Ca2YbCu2O4Cl2 (space group I4/mmm) | r²SCAN+U | mean Bader charge (Ca): 1.60 e | mean Bader charge (Yb): 1.95 e | mean Bader charge (Cu): 0.90 e | mean Bader charge (O): -1.32 e | mean Bader charge (Cl): -0.82 e
Ca<sub>4</sub>Ag<sub>3</sub>In (space group R-3m) | DFT-r2SCAN | interband ε2 (3 eV): 7.3 | interband ε2 (5 eV): 3.4
Ba<sub>3</sub>TeSe<sub>2</sub> (space group P-3m1) | r²SCAN + spin-orbit coupling | valence split off energy: 0.62 eV | valence spin splitting: 0.00 meV | valence spin splitting coefficient α: 0.00 eV Å | conduction spin splitting: 0.00 meV | conduction spin splitting coefficient α: 0.00 eV Å
RbKAuSb (space group Ama2) | r²SCAN+rVV10 shifted to the HSE06 gap | refractive index at 589 nm (along a): 3.69 | refractive index at 589 nm (along b): 3.93 | refractive index at 589 nm (along c): 2.77